Ta3Mo5 in Imm2
functional: r2SCAN
calculated band gap: 0.0 eV

K2InBiBr6 in R3
functional: PBEsol
elastic Debye temperature: 110.1 K

CsKSeF6 in P312
functional: r2SCAN
electron effective mass: 2.47 electron masses

Sc2S2Te in Immm
functional: PBEsol
volume: 24 Å³ per atom

RhRu6 in R-3m
functional: SG4
density of states within about 0.2 eV of the Fermi level: 1.046 states/eV per atom

Sc3YGaN5 in Imm2
functional: rMS-RPBEl
remark: doubtful: the cell isn't fully relaxed
calculated smallest direct gap: 1.131 eV

LiO2 in Pa-3
functional: PBEsol
density of states within about 0.4 eV of the Fermi level: 1.200 states/eV per atom

Cr3Sn in Pm-3n
functional: HSE06
formation energy: 1.1 eV per atom